Compound & Symmetry & Case & Method & Remark & Conduction-band effective mass [m0] & expt. \\
\hline
Ca2B2SiO7 & P-421m & -2% uniaxial strain along [100] & DFT-PBEsol & - & 0.57 & - \\
Nb$_2$BaAg$_2$O$_7$ & I4/mmm & - & DFT (r2SCAN) & - & 0.53 & - \\
C8H6N2S6 & P21/c & at 1 GPa & r2SCAN+D3(BJ)-ATM & - & 0.60 & - \\
LiBaSeF & P4/nmm & - & DFT-PBEsol & - & 0.61 & - \\
C$_2$H$_4$N$_2$O$_2$ & P2$_1$/c & at 3 GPa & r2SCAN+D3(BJ) & - & 1.10 & - \\
Ga$_2$In$_3$PAs$_4$ & Cm & - & DFT (r2SCAN) & - & 0.03 & - \\
Zn$_2$P$_2$O$_7$ & P2$_1$/c & - & DFT (r2SCAN) & - & 0.43 & - \\
C$_8$H$_6$Br$_4$ & P$\bar{1}$ & - & DFT (LDA) & doubtful & 2.48 & - \\
Mg$_3$BeSeTe$_3$ & Amm2 & - & hybrid DFT (HSE06) & - & 0.26 & - \\
GaAlO3 & P2/m & - & DFT (r2SCAN) & - & 0.41 & - \\
Zn$_2$Mg$_2$HgSeTe$_4$ & Cm & +2% biaxial strain in the (010) plane & DFT (r2SCAN) & - & 0.11 & - \\
36H-SiC & - & - & hybrid DFT (HSE06) & - & 0.48 & SiC (phase not stated): electron mass 0.6 m_e (mean value) \\
Mg$_2$SiO$_4$ & P$\bar{3}$m1 & -1.6% biaxial strain in the (0001) plane & DFT-PBEsol & - & 0.41 & - \\
Mg6TiSe8 & Fm-3m & - & PBEsol+U & - & 1.54 & - \\
Zn$_2$CaCs$_2$Te$_4$ & C2/m & - & DFT (r2SCAN) & - & 0.39 & - \\
CoMgC$_4$N$_4$Se$_4$ & I$\bar{4}$ & - & DFT-PBEsol & - & 2.04 & - \\
K$_2$MgSiTeSe$_3$ & Cm & - & hybrid DFT (HSE06) & - & 0.46 & - \\
wurtzite BeO & P6$_3$mc & -2.4% uniaxial strain along [1-100] & MS1 & - & 0.59 & - \\
La$_2$MgBaO$_5$ & Immm & - & DFT-PBEsol & - & 0.80 & - \\
Cd5S4Se & I4/m & - & MGGAC & doubtful & 0.25 & - \\
BaNiO2 & Cmcm & - & DFT (r2SCAN) & - & 1.46 & - \\
wurtzite GaP & P63mc & +4.5% shear strain between [1-100] and [0001] & DFT (r2SCAN) & - & 0.30 & GaP (F-43m): electron mass 0.25 m_e (n-type, cyclotron mass, B along [100], pulsed-field cyclotron resonance) \\
monoclinic Y$_2$O$_3$ & C2/m & at 10 GPa & DFT-PBEsol & - & 1.14 & - \\
MgCaLi$_2$Cl$_6$ & R3 & - & vdW-DF & - & 0.46 & - \\
C$_8$H$_6$Te$_2$ & P2$_1$/c & - & r2SCAN+D3(BJ) & doubtful & 3.57 & - \\
Sc$_2$Te$_3$ & R$\bar{3}$c & - & DFT (LDA) & doubtful & 0.71 & - \\
Bi$_4$RuBr$_2$ & I4/m & - & rev-vdW-DF2 & doubtful: the cell's symmetry or starting geometry may have kept it from a lower structure & 0.52 & - \\
C$_6$N$_4$ & P2$_1$/c & +1.6% biaxial strain in the (010) plane & PBEsol+D3(BJ) & - & 1.52 & - \\
Be$_3$MgSe$_4$ & P$\bar{4}$3m & +3% biaxial strain in the (001) plane & rSCAN & - & 0.44 & - \\
Hg$_2$NCl & P6$_3$/mmc & - & DFT (r2SCAN) & - & 0.34 & - \\
CuYS$_2$ & P3m1 & - & DFT (r2SCAN) & - & 0.76 & - \\
WBi$_2$O$_6$ & C2/m & -1.5% uniaxial strain along [010] & DFT-PBEsol & - & 1.01 & - \\